{"compound": "benzene adsorbed on bare monoclinic ZrO2(-111)", "system": "molecularly adsorbed at 0.75 per nm²", "method": "r²SCAN+rVV10", "net Bader charge on the adsorbate [e]": 0.05, "vacuum level shift on adsorption [eV]": -0.43}
{"compound": "CH2CHC(ads) on the mixed Mo–Si termination of tetragonal MoSi2(110)", "method": "rev-vdW-DF2", "net Bader charge on the adsorbate [e]": -1.71, "work function change on adsorption (one adsorbate per 1.25 nm²) [eV]": -0.12, "highest harmonic wavenumber of the adsorbate [cm-1]": 3109}
{"compound": "MeSH adsorbed on bare TiN(100)", "system": "molecularly adsorbed at 0.86 per nm²", "method": "r²SCAN+rVV10", "net Bader charge on the adsorbate [e]": -0.01, "work function change on adsorption [eV]": -0.35}
{"compound": "CH2/Rh(211)", "method": "rev-vdW-DF2", "net Bader charge on the adsorbate [e]": -0.20, "work function change on adsorption (one adsorbate per 1.07 nm²) [eV]": -0.08, "highest harmonic wavenumber of the adsorbate [cm-1]": 3002}
{"compound": "CO2 precursor or reactant on a dried a-SiO2 film surface with strained, exposed Si and 1.4 free OH/nm²", "system": "molecularly adsorbed at 0.69 per nm²", "method": "r²SCAN+rVV10", "remark": "one small patch, and a learned potential made the glass; the surface is metastable, as it has a lower form; at best metastable, as a reacted form is lower in r2SCAN+rVV10", "net Bader charge on the adsorbate [e]": -0.01, "vacuum level shift on adsorption [eV]": -0.02}
{"compound": "BCl3 adsorbed on monolayer WS2 (freestanding)", "system": "molecularly adsorbed at 0.72 per nm²", "method": "r²SCAN+rVV10", "net Bader charge on the adsorbate [e]": 0.00, "vacuum level shift on adsorption [eV]": -0.03}
{"compound": "HNMe2 adsorbed on Si0.5Ge0.5(100), with OH on each dimer's Si and H on its Ge, on alternate sides of the row", "system": "molecularly adsorbed at 0.82 per nm²", "method": "r²SCAN+rVV10", "remark": "one random arrangement of the alloy", "net Bader charge on the adsorbate [e]": 0.08, "vacuum level shift on adsorption [eV]": -0.32}
{"compound": "MoOCl4 adsorbed on the Mo(110) surface precovered with 10.7 × 10^14 H atoms/cm²", "system": "1.12 nm² surface supercell", "method": "rev-vdW-DF2", "remark": "an adsorbed state may be short-lived; it may split as it lands", "net Bader charge on the adsorbate [e]": -1.99, "work function change on adsorption [eV]": 0.83, "highest harmonic wavenumber of the adsorbate [cm-1]": 486}
{"compound": "Co(iPr-amd) adsorbed on Si-terminated CoSi2(111)", "system": "iPr-amd: N,N'-diisopropylacetamidinate", "method": "rev-vdW-DF2", "net Bader charge on the adsorbate [e]": -0.72, "work function change on adsorption (one adsorbate per 1.49 nm²) [eV]": -1.13, "highest harmonic wavenumber of the adsorbate [cm-1]": 3146}
{"compound": "cyclo[C(CH2CH2)CH(O)CHCHCHCH] surface species on ruthenium (10-15)", "method": "rev-vdW-DF2", "net Bader charge on the adsorbate [e]": -1.03, "work function change on adsorption (one adsorbate per 1.35 nm²) [eV]": -0.54, "highest harmonic wavenumber of the adsorbate [cm-1]": 3089}
{"compound": "AlMe3 adsorbed on hydroxylated anatase TiO2(001), with 4.7 terminal OH per nm²", "system": "molecularly adsorbed at 0.78 per nm²", "method": "r²SCAN+rVV10", "remark": "the real surface's reconstruction is left out; at best metastable, as a reacted form is lower in r2SCAN+rVV10", "net Bader charge on the adsorbate [e]": 0.06, "vacuum level shift on adsorption [eV]": 0.29}
{"compound": "CH2 adsorbed on amorphous HfO2 with 6.7 OH per nm²", "system": "coverage 0.84 per nm², intact", "method": "r²SCAN+rVV10", "remark": "one small patch, and a learned potential made the glass; at best metastable, as a reacted form is lower in r2SCAN+rVV10; a bond of the surface opens", "net Bader charge on the adsorbate [e]": -0.06, "vacuum level shift on adsorption [eV]": 0.06, "magnitude of the adsorbate's Hirshfeld spin moment [μB]": 0.00}
{"compound": "benzene adsorbed on bare α-MoO3(010)", "system": "molecularly adsorbed at 0.77 per nm²", "method": "r²SCAN+rVV10", "net Bader charge on the adsorbate [e]": 0.07, "vacuum level shift on adsorption [eV]": -0.16}
{"compound": "H2 adsorbed on Ir(111) precovered with 1.9 acac per nm²", "system": "1.61 nm² cell, acac: acetylacetonate", "method": "rev-vdW-DF2", "remark": "an adsorbed state may be short-lived", "net Bader charge on the adsorbate [e]": -0.01, "work function change on adsorption [eV]": 0.00, "highest harmonic wavenumber of the adsorbate [cm-1]": 4212}
{"compound": "CH3NCH/Co(0001)", "method": "rev-vdW-DF2", "net Bader charge on the adsorbate [e]": -0.53, "work function change on adsorption (one adsorbate per 0.85 nm²) [eV]": -0.86, "highest harmonic wavenumber of the adsorbate [cm-1]": 3010}
{"compound": "N2O adsorbate on a clean NiAl(110) substrate", "system": "molecularly adsorbed at 1.08 per nm²", "method": "r²SCAN+rVV10", "remark": "at best metastable, as a reacted form is lower in r2SCAN+rVV10", "net Bader charge on the adsorbate [e]": -1.81, "work function change on adsorption [eV]": 0.37}